Calculated properties

MGGAC run on kotulskite (PdTe) (#194), I dopant on a Te site, substituted fraction x = 1/16 finished: DOS near E_F (about ±0.4 eV) = 0.530 states/eV per atom
DFT-r2SCAN run on PtNi3Si4 (platinum nickel silicide) (#11), Sn dopant on a Si site (next to 6 Ni and 2 Si), substituted fraction x = 1/16 finished: DOS near E_F (about ±0.4 eV) = 0.281 states/eV per atom
r2SCAN+SOC run on Sr2YS3 (P-3m1), neutral S vacancy (next to 6 Sr), 24-atom cell finished: DOS near E_F (about ±0.4 eV) = 0.288 states/eV per atom
DFT (LDA) run on Y7TaIr6Au2 (Imm2), far pair finished: DOS near E_F (about ±0.4 eV) = 0.621 states/eV per atom